{"formula": "ZrPdAg", "sg": "#107", "case": "(100) surface plane, 8.7 Å thin film", "xc": "r²SCAN+SOC", "work function [eV]": 3.95}
{"formula": "GaB4As5", "sg": "#44", "case": "(100) surface plane, 6.9 Å thin film", "xc": "HISS", "remark": "doubtful: it includes the strain energy of another functional's geometry", "surface energy [J/m²]": 1.22}
{"formula": "Nb2WTiSi4", "sg": "#25", "case": "molybdenum-for-tungsten substitution (Mo_{W}), 1 in every 4 substituted", "xc": "optPBE-vdW", "remark": "doubtful: it includes the strain energy of another functional's geometry", "substitution energy [eV]": -0.36}
{"formula": "Pd2Au", "sg": "I4/mmm", "case": "neutral Pd vacancy, 27-atom cell", "xc": "hybrid DFT (HSE06)", "density of states within about 0.4 eV of the Fermi level [states/eV per atom]": 0.747}
{"formula": "Cd4SnS3Te2", "sg": "#160", "xc": "DFT (PBEsol)", "volume [Å³ per atom]": 23.2}
{"formula": "rutile vanadium dioxide", "case": "(101) surface plane, 11.9 Å thin film", "xc": "hybrid DFT (HSE06)", "theoretical band gap [eV]": 0.00, "experimental value": "bulk VO2 (monoclinic): band gap = 0.7 eV (semiconducting phase below 67 C)"}
{"formula": "Y3RuGa3Ge2", "sg": "P-62m", "xc": "DFT (PBEsol)", "volume [Å³ per atom]": 19.2}
{"formula": "Au3InAl", "sg": "#11", "case": "(010) surface plane, 4.3 Å thin film", "xc": "DFT-LDA", "theoretical band gap [eV]": 0.00}
{"formula": "3C-aluminum nitride", "case": "lithium-for-aluminum substitution (Li_{Al}), 1 in every 27 substituted", "xc": "SCAN0", "theoretical widest gap near the Fermi level [eV]": 3.162, "theoretical gap between filled and empty levels [eV]": 0.000, "net spin moment of the cell [μB]": 2, "largest spin moment on one atom [μB]": 0.328, "experimental value": "undoped AlN (zinc blende, F-43m): band gap = 5.34 eV (indirect)"}
{"formula": "Hg2Zn3Se4Te", "sg": "R3m", "case": "(010) surface, 6.3 Å film", "xc": "DFT (PBEsol)", "theoretical smallest direct gap [eV]": 1.165}
{"formula": "Sc6Au5Ga", "sg": "#65", "case": "(010) surface plane, 21.4 Å thin film", "xc": "DFT (r2SCAN)", "surface energy [J/m²]": 1.19}
{"formula": "Zr3NbAl12", "sg": "#99", "xc": "DFT (r2SCAN)", "density of states within about 0.4 eV of the Fermi level [states/eV per atom]": 0.288}
{"formula": "Ga5PAs4", "sg": "#44", "case": "(100) surface plane, 6.0 Å thin film", "xc": "DFT-LDA", "remark": "doubtful: it includes the strain energy of another functional's geometry", "surface energy [J/m²]": 0.88}
{"formula": "Ba3Lu2O6", "sg": "#139", "xc": "MACE-MPA-0+D3(BJ) (machine-learned potential)", "elastic constant C44 [GPa]": 34.01, "Poisson's ratio (Hill average)": 0.337, "longitudinal speed of sound in a polycrystal [km/s]": 4.382, "transverse speed of sound in a polycrystal [km/s]": 2.174, "elastic Debye temperature [K]": 277.1}
{"formula": "BaLaAgS3", "sg": "P21/m", "case": "(010) surface, 8.5 Å film", "xc": "DFT (r2SCAN)", "surface energy [J/m²]": 0.78}
{"formula": "Hf2Zr2S3Se5", "sg": "#1", "case": "neutral zirconium-on-hafnium antisite (Zr_{Hf}) (next to 6 Se), relative to the pure elements, supercell of 24 atoms", "xc": "DFT-LDA", "remark": "doubtful: it includes the strain energy of another functional's geometry", "defect formation energy [eV]": -0.09}
{"formula": "NiCu2Al2", "sg": "Cm", "case": "(010) surface, 3.5 Å film", "xc": "hybrid DFT (HSE06)", "work function [eV]": 4.20}
{"formula": "La2BiTe", "sg": "#141", "case": "neutral bismuth-on-tellurium antisite (Bi_{Te}), 32-atom simulation cell", "xc": "DFT (PBEsol)", "density of states within about 0.4 eV of the Fermi level [states/eV per atom]": 0.461}
{"formula": "NaCaCrH6", "sg": "#216", "case": "neutral chromium vacancy (V_{Cr}), relative to the pure elements, supercell of 36 atoms", "xc": "vdW-DF", "remark": "doubtful: it includes the strain energy of another functional's geometry", "defect formation energy [eV]": 2.42}
{"formula": "orthorhombic barium titanate", "case": "arsenic-for-titanium substitution (As_{Ti}), 1 in every 6 substituted", "xc": "DFT (PBEsol)", "lattice constant a [Å]": 3.939, "lattice constant b [Å]": 5.701, "lattice constant c [Å]": 5.733, "mean distance from the doped site to its 6 nearest neighbours [Å]": 2.045, "change in volume per atom [%]": 1.489}
{"formula": "Hf4Nb3WC6", "sg": "#1", "xc": "DFT (r2SCAN)", "density of states within about 0.4 eV of the Fermi level [states/eV per atom]": 0.326, "energy of mixing from Hf2W2C3 and Hf2Nb2C3 in the C2/m structure [meV/atom]": -2.289}
{"formula": "CoVO4", "sg": "#12", "case": "(100) surface plane, 11.0 Å thin film", "xc": "DFT (r2SCAN)", "electron affinity [eV]": 7.28}
{"formula": "MgZn2O3", "sg": "#20", "xc": "hybrid DFT (HSE06)", "lattice constant a [Å]": 4.550, "lattice constant b [Å]": 13.72, "lattice constant c [Å]": 4.572, "density [g/cm³]": 4.726, "mean distance to the nearest neighbour [Å]": 1.970, "shortest distance between two atoms [Å]": 1.964}
{"formula": "Pt5Ni7", "sg": "#12", "case": "copper-for-nickel substitution (Cu_{Ni}) (site 2 of 3), 1 in every 21 substituted", "xc": "DFT (r2SCAN)", "substitution energy [eV]": 0.05}
{"formula": "MgHfNi", "sg": "#189", "xc": "PBEsol+DMFT", "theoretical band gap [eV]": 0.00}
{"formula": "CaMnF6", "sg": "#225", "case": "sodium-for-calcium substitution (Na_{Ca}), 1 in every 4 substituted", "xc": "LAK", "net spin moment of the cell [μB]": 11, "largest spin moment on one atom [μB]": 2.800}
{"formula": "La2In", "sg": "#62", "case": "(001) surface plane, 19.5 Å thin film", "xc": "hybrid DFT (HSE06)", "work function [eV]": 3.24}
{"formula": "Ru2PtGa4", "sg": "#139", "case": "neutral ruthenium-on-gallium antisite (Ru_{Ga}), relative to the pure elements, supercell of 28 atoms", "xc": "DFT (PBEsol)", "defect formation energy [eV]": 2.02}
{"formula": "MgCuAgI4", "sg": "#82", "xc": "OFR2", "volume [Å³ per atom]": 33.4}
{"formula": "Ca5Pd2Ge", "sg": "#69", "case": "neutral calcium-on-palladium antisite (Ca_{Pd}) (site 2 of 2), 32-atom simulation cell", "xc": "r²SCAN+SOC", "density of states within about 0.4 eV of the Fermi level [states/eV per atom]": 0.555}
{"formula": "Ca2Pd3AgAs4", "sg": "P-4m2", "case": "neutral As-on-Ca antisite, 40-atom cell, from the pure elements", "xc": "DFT (PBEsol)", "defect formation energy [eV]": 3.68}
{"formula": "Nb3Mo3SnGe", "sg": "#146", "case": "indium-for-tin substitution (In_{Sn}), 1 in every 4 substituted", "xc": "DFT (PBEsol)", "density of states within about 0.4 eV of the Fermi level [states/eV per atom]": 0.517}